Calculated properties

Au3Mg4Ge in P4/mmm, neutral gold vacancy (V_Au) (next to 6 Au and 8 Mg), 32-atom supercell by DFT (PBEsol) (remark: doubtful) => density of states within about 0.4 eV of the Fermi level 0.272 states/eV per atom
Zn8Au3AgZr4 in Imm2 by HSE06 hybrid DFT => density of states within about 0.4 eV of the Fermi level 0.383 states/eV per atom, energy of mixing from ZrAuZn2 and ZrAgZn2 in the Cmcm structure 1.592 meV/atom
BiNiAu in F-43m by MVS => density of states within about 0.4 eV of the Fermi level 0.527 states/eV per atom
NbSi3C4 in Pm, substitutional nitrogen impurity at the carbon site (N_C) (site 1 of 8), 1 out of 16 by DFT-LDA => density of states within about 0.4 eV of the Fermi level 0.246 states/eV per atom
In3AsSb2 in P1, substitutional germanium impurity at the indium site (Ge_In) (next to 3 As, 2 In and 1 Sb), 1 out of 18 by SOGGA => density of states within about 0.4 eV of the Fermi level 0.368 states/eV per atom
mitrofanovite Pt3Te4, substitutional rhodium impurity at the platinum site (Rh_Pt) (next to 3 Pt and 3 Te), doped with 16.7% rhodium by r2SCAN+SOC => density of states within about 0.4 eV of the Fermi level 0.380 states/eV per atom
ZnCa2NAs in P4/mmm, substitutional antimony impurity at the arsenic site (Sb_As), 1 out of 6 by DFT (PBEsol) => density of states within about 0.4 eV of the Fermi level 0.110 states/eV per atom
FeWNb14 in P4/mmm, neutral niobium vacancy (V_Nb) (site 5 of 5), 32-atom supercell by DFT (PBEsol) => density of states within about 0.4 eV of the Fermi level 1.094 states/eV per atom, spin polarisation near the Fermi level -0.87 %, net spin moment of the cell 0.424 μB, largest spin moment on one atom 0.662 μB
GaRh2Mn in Fm-3m by DFT (PBEsol) => density of states within about 0.4 eV of the Fermi level 0.602 states/eV per atom, spin polarisation near the Fermi level 78.92 %, largest spin moment on one atom 3.405 μB
ferrous molybdate (FeMoO4) in F-43m by rMS-RPBEl => density of states within about 0.4 eV of the Fermi level 0.351 states/eV per atom, spin polarisation near the Fermi level -100 %, largest spin moment on one atom 3.589 μB
SnZr2 in I4/mcm, neutral interstitial boron atom (B_i), 24-atom supercell by N12 => density of states within about 0.4 eV of the Fermi level 0.655 states/eV per atom
Hf3MnIr2 in P4/mmm, neutral Ir-on-Mn antisite, 24-atom cell by HSE06 hybrid DFT => density of states within about 0.4 eV of the Fermi level 0.406 states/eV per atom
BiSnCuCo in P3m1, neutral bismuth vacancy (V_Bi), 36-atom supercell by EV93 => density of states within about 0.4 eV of the Fermi level 0.681 states/eV per atom
Zn3GeSb4 in I-42m, neutral interstitial carbon atom (C_i), 32-atom supercell by r2SCAN meta-GGA => density of states within about 0.4 eV of the Fermi level 0.322 states/eV per atom
Ni3Pt3Ge2Si4 in Pmm2, substitutional gallium impurity at the silicon site (Ga_Si) (site 3 of 4), 1 out of 16 by optB88-vdW => density of states within about 0.4 eV of the Fermi level 0.266 states/eV per atom
Hf4SSe3Te4 in Pm, neutral Hf vacancy (site 2 of 4), 24-atom cell by rVV10 (remark: doubtful: the cell, or its vacuum, may be too small for this result) => density of states within about 0.4 eV of the Fermi level 0.356 states/eV per atom